Simulation summary

LiLaTe2 in P-3m1
functional: MGGAC
conduction-band effective mass: 0.60 m0

BaSrCa2Li in #123, cell parameters taken from BaSrCa2Cu
functional: PBEsol+D3(BJ)
density of electronic states g(E) within roughly 0.2 eV on either side of the Fermi level: 1.463 states/eV per atom